Simulation summary

Formula	Space group	Theory	Result
rhombohedral InTlF6	No. 148	DFT (PBEsol)	bulk modulus 17 GPa
BiAs3Te6	P21/m	PET-MAD-S 1.6 (machine-learned potential)	formation enthalpy -0.05 eV per atom